First-principles data

Compound & Symmetry & System & Functional & Remark & Result \\
\hline
amorphous In-Ga oxide (In:Ga = 1:5) & - & Ga atom (bonded to 4 O; 3.48 Å from the defect) at an O vacancy holding one H (charge -1; as H on metal; the missing O was bonded to 1 In and 2 Ga; nearest metals Ga at 1.9 Å, In at 2.0 Å, Ga at 2.4 Å, Ga at 3.4 Å and Ga at 3.6 Å) & LAK on r2SCAN geometries & such values missed their lab check; a learned potential made the glass; metals trap two of the electrons, and in HSE06 such forms are almost never as stable as charge +1 & quadrupole interaction constant C_Q of the ⁷¹Ga nucleus -21.9 MHz \\
cleavage of the MgI–Cl bond in gas-phase MgClI & - & - & r2SCAN-D4//ωB97X-D3(BJ) & not checked against measurements & bond cleavage energy at 0 K 4.65 eV \\
non-crystalline SiO$_{2}$ with 4.1 surface OH groups per square nanometer & - & reaction O-[C4H12NSi]* + Hf(MeCp)2Me(OMe) → O-Hf(MeCp)2(OMe)* + [C4H12NSi]Me (Hf(MeCp)2Me(OMe) = methoxo(methyl)bis(methylcyclopentadienyl)hafnium) at a full inhibitor layer of bis(dimethylamino)dimethylsilane (bound by SiMe2(NMe2)2 + H* → SiC4H12N* + C2H7N; 2.1 per nm²), less one molecule per cell,, 1.45 nm² supercell & HSE06-D3(BJ)//r2SCAN+rVV10 & not checked against measurements; a higher saddle may lie on the way; from a constrained structure, not a true saddle; one patch of a glass that a learned potential made; the reference layer relaxed to a lower form; the slab has a lower form & transition-state energy relative to the separated reactants 2.07 eV; energy barrier with respect to the adsorbed state 3.10 eV \\
a-InGaO (In:Ga = 1:2) & - & O atom (bonded to 2 Ga; to 1 In and 2 Ga without the defect; 1.58 Å from the defect) at interstitial H (charge +1; as a hydroxyl; nearest metals Ga at 2.3 Å, In at 2.5 Å, Ga at 2.7 Å, Ga at 2.8 Å and In at 3.1 Å) & r2SCAN meta-GGA & not checked against measurements; a learned potential made the glass; without the cell's charged background, about 0.2 eV higher per unit of positive charge; with the core hole its sign may differ & O 1s binding energy shift in the initial-state approximation, relative to the O mean in the pristine film -0.16 eV; defect-induced initial-state shift in the O 1s binding energy of the same atom -0.07 eV \\
pyrite CuS$_{2}$ & - & r2SCAN-optimized geometry & HSE06 + Boltzmann transport with a constant mean free path & not checked against measurements & transverse Lorentz-force magnetoresistance Δρ/ρ (mean over three axes, B × MFP = 100 T nm) 0.62 %; transverse Lorentz-force magnetoresistance Δρ/ρ (mean over three axes, B × MFP = 1000 T nm) 18 %; longitudinal orbital MR ratio [ρ(B) − ρ(0)]/ρ(0) at Bℓ = 100 T nm, three-axis mean 0.18 %; longitudinal orbital MR ratio [ρ(B) − ρ(0)]/ρ(0) at Bℓ = 1000 T nm, three-axis mean 2.7 % \\
gas-phase ion-pair formation e⁻ + CuF(vtms) → CuF⁻ + SiMe3(vinyl)⁺ + e⁻ & - & vtms: vinyltrimethylsilane & PBE0-D3(BJ)//ωB97X-D3(BJ) & not checked against measurements & 0 K thermochemical threshold energy 9.63 eV \\
2H-AlN & - & Sb incorporated on the Al sublattice, zero net charge & DFT (PBEsol) & - & Sb–N distance to the 3 nearest N neighbors 2.09 Å; Sb–N stretching force constant for the 3 nearest N neighbors 10.9 eV/Å²; d(Sb–N) for the 4th nearest N atom 2.62 Å; bond-stretching force constant k between Sb and its 4th closest N atom 0.6 eV/Å² \\
the reaction CH3CH* → CH3C* + H* on Mo(321) & - & - & harmonic transition-state theory on RPBE//rev-vdW-DF2 & - & log10(k$_{f}$/s⁻¹) at 200 °C 9.4; log10(k$_{f}$/s⁻¹) at 300 °C 10.0; log10(k$_{f}$/s⁻¹) at 400 °C 10.5; log10 of the reverse reaction rate per site in s⁻¹ at unit coverages and 300 °C 3.2 \\
gaseous BCl2(NMe2) & - & - & PBE0-D3(BJ) & - & molecular dipole moment 3.11 D; orbital energy of the HOMO -7.56 eV; calculated E$_{LUMO}$ − E$_{HOMO}$ 7.26 eV; E$_{ZPVE}$ 237.5 kJ/mol; standard entropy S° at 298 K 354 J/(mol K); harmonic wavenumber of the strongest infrared band 955 cm⁻¹ \\
Zr$_{5}$Sb$_{3}$Se & P6$_{3}$/mcm, No. 193 & r2SCAN-optimized geometry & r2SCAN + spin-orbit coupling + Boltzmann transport with a constant mean free path & not checked against measurements & transverse Lorentz-force magnetoresistance Δρ/ρ (mean over three axes, B × MFP = 100 T nm) 4.8 %; transverse Lorentz-force magnetoresistance Δρ/ρ (mean over three axes, B × MFP = 1000 T nm) 95 %; longitudinal orbital MR ratio [ρ(B) − ρ(0)]/ρ(0) at Bℓ = 100 T nm, three-axis mean 2.1 %; longitudinal orbital MR ratio [ρ(B) − ρ(0)]/ρ(0) at Bℓ = 1000 T nm, three-axis mean 29 % \\
product complex of the gas-phase ligand exchange Sn(N(CH3)2)4 + AlH3 → SnH(N(CH3)2)3 + AlH2(N(CH3)2) & - & S = 0 & ωB97X-D3(BJ) & - & d(Sn–N) for the bond broken by the reaction 2.38 Å; Mayer bond order (MBO) of the Sn–N bond cleaved during the reaction 0.37; d(Al–H) for the bond broken by the reaction 4.02 Å; Mayer bond order (MBO) of the Al–H bond cleaved during the reaction 0.00; Sn–H distance (bond formed in the reaction) 1.71 Å; Mayer bond index of the Sn-H bond that the reaction creates 0.95 \\
zircon-type HfSiO$_{4}$ & - & N incorporated on the O sublattice, charge +2, spin 1/2, about C1 symmetry, nucleus: O with 1 Si at 1.60 Å and 2 Hf at 2.14 to 2.33 Å, 2.48 Å from the atom with the most spin & HSE06 hybrid DFT & a lower, rearranged state exists & PAW-sphere p spin population of the atom 0.044 electrons \\
the gas-phase insertion Al(CH3)2Cl + SiH2 → Al(SiH2CH3)(CH3)Cl & - & - & collision theory for hard spheres 5 Å across & not checked against measurements; no saddle was found, and the real rate may be far lower; may be far slower at low pressure & upper bound on log10 k$_{HPL}$ at 100 °C (k in cm³/molecule/s) -9.3; upper bound on log10 k$_{HPL}$ at 200 °C (k in cm³/molecule/s) -9.3; upper bound on log10 k$_{HPL}$ at 300 °C (k in cm³/molecule/s) -9.2; upper bound on log10 k$_{HPL}$ at 400 °C (k in cm³/molecule/s) -9.2 \\
YSi & Cmcm, No. 63 & Y lattice sites left vacant at random, c = 6.2/100 per lattice site, or 12% relative to Y sites only & r2SCAN on PBEsol geometries & - & approximate relative contribution of yttrium to the PDOS at E$_{F}$ 87 %; approximate relative contribution of silicon to the PDOS at E$_{F}$ 13 % \\
gas-phase dissociative electron attachment e⁻ + Sn(tBu)(NMe2)3 → Sn(NMe2)3 + tBu⁻ & - & - & B2GP-PLYP-D3(BJ)//ωB97X-D3(BJ) & not checked against measurements & 0 K thermochemical threshold energy 2.38 eV \\
chlorine atom replacing aluminum at the Σ3 [1$\bar{1}$0](112) symmetric tilt grain boundary in IrAl of CsCl type & - & A = 0.88 nm² per solute & DFT (PBEsol) & not checked against measurements & solute binding energy at the most stable site relative to a substitutional site in bulk IrAl, negative if bound -0.99 eV \\
Co(CH$_{2}$CHCH$_{2}$)(ad) + H(ad) → Co(ad) + CH$_{3}$CHCH$_{2}$(ad) on Co/Si-terminated CoSi(100) & - & - & harmonic transition-state theory on RPBE//rev-vdW-DF2 & the saddle is only one stage's, and another may be higher; DFT didn't follow the whole path; the saddle is mainly another motion than the bond's breaking & log10 of the forward rate coefficient in s⁻¹ per surface site at 200 °C, for unit coverages of the reactants 3.5; log10 of the forward rate coefficient in s⁻¹ per surface site at 300 °C, for unit coverages of the reactants 5.2; log10 of the forward rate coefficient in s⁻¹ per surface site at 400 °C, for unit coverages of the reactants 6.3; log10 of the reverse reaction rate per site in s⁻¹ at unit coverages and 300 °C 8.2 \\
CH$_{2}$CH* → C$_{2}$H$_{2}$* + H* on Ru(10$\bar{1}$5) & - & - & harmonic transition-state theory on optB88-vdW//rev-vdW-DF2 & the same calculation in rev-vdW-DF2 missed its lab check on barriers & log10(k$_{f}$/s⁻¹) at 200 °C 10.3; log10(k$_{f}$/s⁻¹) at 300 °C 10.8; log10(k$_{f}$/s⁻¹) at 400 °C 11.1; log10 of the reverse reaction rate per site in s⁻¹ at unit coverages and 300 °C 4.6 \\
clean monoclinic HfO$_{2}$($\bar{1}$11) surface & - & Cl atom (bonded to Ti, and to Hf of the surface; one of 3 alike) of intact adsorbed TiCl4, adsorbed at an areal density of 0.76/nm² & r2SCAN on r2SCAN+rVV10 geometries & - & Bader charge on Cl in the ground state -0.62 e; Bader charge on core-ionised Cl, counting the hole's positive charge 0.05 e; screening electrons gained by the adsorbate with the core hole (Bader count, which overstates charge transfer) 0.20; range of initial-state Cl 2p3/2 core-level shifts among like atoms (max − min) 0.27 eV \\
O interstitial in amorphous In-Ga-Zn-O (In:Ga:Zn = 1:1:2) & - & at a site where it rests at charge 0 as a peroxide ion, with O bonded to Zn at 1.96 Å, In at 2.16 Å, and O bonded to Zn at 2.00 Å, Zn at 2.25 Å, Fermi level at the conduction band minimum, against ½O2 & HISS & a learned potential made the glass; not checked against measurements, and a related check on crystals missed; one site in one model & charged-state formation energy (q = 0) 0.83 eV; charged-state formation energy (q = -2) -1.67 eV \\
amorphous sp²-BN & - & one NH3 molecule, diffusion bottleneck of a single cell, in an B9N9 ring, centered 2.48 Å from the closest atom of the guest-free glass, closest contact d(H–N) = 1.96 Å & transition-state theory on r2SCAN+rVV10 & not checked against measurements; the glass is a bond-switching model; for the intact gas, which may also react with the glass; the barrier is only a lower bound for its path; one of the path's saddles is unconfirmed, so the barrier may be too low; a lower path may be missing; uncertain by an order of magnitude or more; a real film may be far more permeable & log10 of that cell's dilute-gas permeability in mol/(m s Pa) at 200 °C -21.4; log10 of that cell's dilute-gas permeability in mol/(m s Pa) at 400 °C -19.7 \\
cubic GaAs & - & Al interstitial, charge state +3, free-carrier scattering neglected, defect concentration 1 × 10²⁰ cm⁻³ & HSE06 (partly with r2SCAN force constants) + T-matrix and Boltzmann transport & the same calculation in r2SCAN missed its lab check on dopants that give free carriers; the defect's scattering is probably a little low & phonon thermal conductivity at 300 K including only the defect's force-constant perturbation and not its mass 28.2 W/m·K \\
GeH$_{4}$ on a β-Si$_{3}$N$_{4}$(0001) substrate with NH$_{2}$ and NH areal densities of 6.0 and 6.0 nm⁻², respectively & - & molecular adsorption, coverage 0.67 nm⁻² & r2SCAN+rVV10 & - & closest nonbonded contact between adsorbate Ge and surface N 3.40 Å; largest change in germanium-hydrogen bond length on adsorption 0.009 Å \\
Ge on Ga's site in free-standing monolayer GaSe & - & - & HSE06 hybrid DFT & a lower bound, as the guest's own compounds aren't counted; not checked against measurements & E$_{f}$ (q = 0, Ga-rich, μ_Ge = μ(diamond-structure Ge)) 2.04 eV; E$_{f}$ (q = 0, Se-rich, μ_Ge = μ(diamond-structure Ge)) 0.62 eV \\
the gas-phase reaction Ir(hfac)(C2H4)2 + NH3 → Ir(NH2)(C2H4)2 + Hhfac & - & hfac: hexafluoroacetylacetonato & PBE0-D3(BJ) & not checked against measurements & ΔrH(298 K) 170.7 kJ/mol; molar reaction entropy Δ_rS_m at 298 K and 1 bar 59 J/(mol K) \\
bare (111)-oriented silver surface & - & ordered monolayer of the phosphonic acid C4H11O3P (R-PO(OH)2 → RPO3H* + ½ H2, R = butyl) & rev-vdW-DF2 & not checked against measurements; a small difference, which magnifies errors & differential reaction energy per molecule from 3.47 to 3.97 molecules/nm² (negative = favorable) -1.8 eV; differential reaction energy per molecule from 3.97 to 4.63 molecules/nm² (negative = favorable) -0.7 eV \\
low-density amorphous InGaZnO$_{4}$ (5.53 g/cm³) & - & In atom (bonded to 6 O; 3.75 Å from the defect) at interstitial H (charge -1; as H on metal; nearest metals Zn at 1.7 Å, In at 1.9 Å, Zn at 3.0 Å, Ga at 3.3 Å and Ga at 3.5 Å) & r2SCAN meta-GGA & such values missed their lab check, which had only other elements; a learned potential made the glass; usually not the lowest form at this charge & quadrupole coupling constant C_Q of ¹¹⁵In 183 MHz; quadrupolar asymmetry parameter η$_{Q}$ 0.58 \\
third intermediate in the aqueous cleavage of the Si-O bond of Si(OH)2F-OSiH3 (a cluster model of SiO2) by NH3 & - & 3 further explicit waters, etchant at 1 mol/L, associative path; at this point: adduct & B3LYP-D4/C-PCM & - & Si–O(leaving group) distance 1.958 Å; d(Si–N) of the new bond 1.952 Å; bond angle between the newly attached and departing groups 176 ° \\
180° ferroelectric domain wall lying in the (11$\bar{2}$0) plane of wurtzite ZnSe & - & armchair IDB, +3% biaxial strain in the c-plane & r2SCAN+rVV10 & this method missed its lab check & dilation across the domain wall 10 pm \\
gas-phase dissociation Ta(NtBu)(OH)2⁺ → Ta(NtBu)(OH)⁺ + OH & - & - & ωB97M-V//ωB97X-D3(BJ) & not checked against measurements & energy change on dissociation at 0 K 5.23 eV \\
isolated Ti⁰–Ni⁰ atom pair & - & b = 0 trajectory on the lowest electronic state found, as a function of relative translational energy & scalar-relativistic MP2 & not checked against measurements & apsis of the collision at 100 eV 0.901 Å; apsis of the collision at 300 eV 0.699 Å; apsis of the collision at 1000 eV 0.512 Å; apsis of the collision at 3000 eV 0.3494 Å \\
gaseous W(CO)4(PF3) & - & name: tetracarbonyl(trifluorophosphine)tungsten & PBE0-D3(BJ)//ωB97X-D3(BJ) & not checked against measurements & vertical IE 8.54 eV; adiabatic ionization potential 8.35 eV; EA (vertical) 2.11 eV; adiabatic electron affinity (EA_a) 2.36 eV; anion vertical electron detachment energy (VEDE) 2.65 eV \\